| Compound | Space group | Method | Remark | Result |
|---|---|---|---|---|
| Ag2Al | Fm-3m, no. 225 | DFT-r2SCAN | - | stiffness matrix element C44 14.05 GPa; νH 0.430; vL (polycrystal) 3.715 km s⁻¹; polycrystalline shear wave velocity 1.305 km s⁻¹; Debye characteristic temperature from elastic data 165.7 K |
| TiCoAg | I4mm, no. 107 | PET-OMat-S (machine-learned potential) | - | stiffness matrix element C44 61.99 GPa; νH 0.354 |
| ZrPtS2Se2 | P-3m1 | rVV10 | - | stiffness matrix element C44 12.18 GPa; νH 0.252 |
| InGa5P3As3 | P3m1, no. 156 | PET-OMat-S (machine-learned potential) | - | stiffness matrix element C44 32.54 GPa; νH 0.251; Vickers hardness predicted by an empirical model 5.702 GPa; vL (polycrystal) 4.942 km s⁻¹; polycrystalline shear wave velocity 2.849 km s⁻¹; Debye characteristic temperature from elastic data 330.1 K |
| CdP2 | I4122 | DFT-r2SCAN | - | stiffness matrix element C44 41.83 GPa; Γ-point frequency of the computational cell's topmost phonon branch 445.5 cm⁻¹; νH 0.271 |
| ordered Cd0.25Hg0.25Zn0.5Se | P3m1, no. 156 | Stillinger-Weber (force field) | - | stiffness matrix element C44 21.45 GPa; νH 0.307; vL (polycrystal) 3.898 km s⁻¹; polycrystalline shear wave velocity 2.058 km s⁻¹; Debye characteristic temperature from elastic data 233.8 K |
| RbAlSe2 | R-3m, no. 166 | PET-OMat-S (machine-learned potential) | - | stiffness matrix element C44 21.85 GPa; νH 0.267; vL (polycrystal) 4.038 km s⁻¹; polycrystalline shear wave velocity 2.278 km s⁻¹; Debye characteristic temperature from elastic data 255.1 K |
| ordered Ta0.5Nb0.5SiC2 | P3m1, no. 156 | PET-OMat-S (machine-learned potential) | - | stiffness matrix element C44 44.19 GPa; νH 0.311; vL (polycrystal) 6.830 km s⁻¹; polycrystalline shear wave velocity 3.577 km s⁻¹; Debye characteristic temperature from elastic data 514.2 K |
| CaRuRhP2 | I-4m2, no. 119 | SevenNet-l3i5 (machine-learned potential) | - | stiffness matrix element C44 39.70 GPa; νH 0.303; vL (polycrystal) 5.229 km s⁻¹; polycrystalline shear wave velocity 2.780 km s⁻¹; Debye characteristic temperature from elastic data 365.5 K |
| ordered In0.4Ga0.6As0.8P0.2 | I-4m2, no. 119 | PET-MAD-S 1.6 (machine-learned potential) | - | stiffness matrix element C44 45.75 GPa; νH 0.259; Vickers hardness predicted by an empirical model 5.310 GPa; vL (polycrystal) 4.551 km s⁻¹; polycrystalline shear wave velocity 2.596 km s⁻¹; Debye characteristic temperature from elastic data 295.8 K |
| ordered CdIn0.5Ga1.5O4 | R-3m, no. 166 | PET-OMAD-S (machine-learned potential) | - | stiffness matrix element C44 49.43 GPa; νH 0.340; vL (polycrystal) 5.924 km s⁻¹; polycrystalline shear wave velocity 2.919 km s⁻¹; Debye characteristic temperature from elastic data 425.8 K |
| MgCdZn3Se5 | R3m | SevenNet-0 (machine-learned potential) | - | stiffness matrix element C44 15.28 GPa; νH 0.344; vL (polycrystal) 3.944 km s⁻¹; polycrystalline shear wave velocity 1.923 km s⁻¹; Debye characteristic temperature from elastic data 218.4 K |
| HfAg2In | Fm-3m, no. 225 | DFT-PBEsol | - | stiffness matrix element C44 69.00 GPa; direction-averaged Drude plasma frequency 5.162 eV; mean ρ0 × λ over crystal directions 13.66 10⁻¹⁶ Ω m²; νH 0.391 |
| CaRhGa | P4/nmm, no. 129 | MACE-MPA-0 (machine-learned potential) | - | stiffness matrix element C44 22.39 GPa; νH 0.285; vL (polycrystal) 3.998 km s⁻¹; polycrystalline shear wave velocity 2.192 km s⁻¹; Debye characteristic temperature from elastic data 262.5 K |
| LaTi2Si2C | P4/mmm | PET-OMAD-S (machine-learned potential) | - | stiffness matrix element C44 75.69 GPa; νH 0.228; vL (polycrystal) 6.719 km s⁻¹; polycrystalline shear wave velocity 3.987 km s⁻¹; Debye characteristic temperature from elastic data 516.3 K |
| TaHfMo4 | P-3m1, no. 164 | PET-OMat-S (machine-learned potential) | - | stiffness matrix element C44 79.52 GPa; νH 0.347; vL (polycrystal) 4.958 km s⁻¹; polycrystalline shear wave velocity 2.402 km s⁻¹; Debye characteristic temperature from elastic data 313.0 K |
| SrZn2AlSi | I4mm, no. 107 | PET-OMat-S (machine-learned potential) | - | stiffness matrix element C44 46.53 GPa; νH 0.201; vL (polycrystal) 4.910 km s⁻¹; polycrystalline shear wave velocity 3.005 km s⁻¹; Debye characteristic temperature from elastic data 362.1 K |
| ordered Mg0.25Hg0.75S0.5Se0.5 | R3m, no. 160 | SG4 | - | stiffness matrix element C44 12.70 GPa; νH 0.375; vL (polycrystal) 3.302 km s⁻¹; polycrystalline shear wave velocity 1.475 km s⁻¹; Debye characteristic temperature from elastic data 166.3 K |
| Mg2PtPd | I4/mmm, no. 139 | PET-MAD-S 1.6 (machine-learned potential) | doubtful: it relaxed to a cell whose proportions differ from the given one's by over 8% | stiffness matrix element C44 67.76 GPa; νH 0.379; vL (polycrystal) 3.819 km s⁻¹; polycrystalline shear wave velocity 1.686 km s⁻¹; Debye characteristic temperature from elastic data 226.8 K |
| TaVIr2 | I-4m2 | PET-OMat-S (machine-learned potential) | - | stiffness matrix element C44 121.4 GPa; νH 0.331; vL (polycrystal) 4.824 km s⁻¹; polycrystalline shear wave velocity 2.426 km s⁻¹; Debye characteristic temperature from elastic data 327.4 K |
| KCu3S2 | P-3m1, no. 164 | PET-OMAD-S (machine-learned potential) | - | stiffness matrix element C44 13.04 GPa; νH 0.258; vL (polycrystal) 3.041 km s⁻¹; polycrystalline shear wave velocity 1.738 km s⁻¹; Debye characteristic temperature from elastic data 203.1 K |
| InGa2AsSb2 | I-4m2, no. 119 | PET-MAD-S 1.6 (machine-learned potential) | - | stiffness matrix element C44 35.53 GPa; νH 0.266; Vickers hardness predicted by an empirical model 4.184 GPa; vL (polycrystal) 3.966 km s⁻¹; polycrystalline shear wave velocity 2.240 km s⁻¹; Debye characteristic temperature from elastic data 242.3 K |
| Ba2LuO3Cl | P4/nmm | MACE-MPA-0 (machine-learned potential) | - | stiffness matrix element C44 26.16 GPa; νH 0.280; vL (polycrystal) 4.076 km s⁻¹; polycrystalline shear wave velocity 2.252 km s⁻¹; Debye characteristic temperature from elastic data 272.6 K |
| Cu3AgCl4 | I-42m, no. 121 | MACE-MPA-0 (machine-learned potential) | - | stiffness matrix element C44 7.73 GPa; νH 0.414 |